DFT results

CdTe:In (F-43m, N_In = 9.0×10²⁰ cm⁻³, 6.25% of Cd sites) (periodically arranged neutral impurities, cell dimensions from r2SCAN+rVV10 for the undoped crystal, no spin-orbit interaction) was studied in HSE06 on r2SCAN geometries (remark: not checked against measurements; its carriers are neither clearly free nor bound), where its dopant-induced VB edge shift (host-core reference) equals -0.022 eV, its unfolded weight at the valence band edge E_v equals 99 % and its projection of the VBM state onto In equals 0.5 %.

Within r2SCAN ΔSCF on r2SCAN+rVV10 geometries, an N atom (bonded to 2 C and Zr) of intact adsorbed Zr(NEtMe)4 on bare (0001) β-Si3N4 (adsorbate coverage of 0.67 per nm²) (remark: its lab check passed, but had no case like this; the surface is metastable, as it has a lower form; partly dissociated, with a bond stretched by over 18%) is found to have an E_B(N 1s) (adsorbate-free surface E_vac = 0, calibrated to one experimental line) of 403.31 eV, a XPS chemical shift of N 1s from the substrate component of 0.67 eV, an initial-state part of BE(N 1s) − BE(substrate N 1s) of 0.73 eV and a final-state contribution to the N 1s core-level shift relative to the substrate peak of -0.06 eV.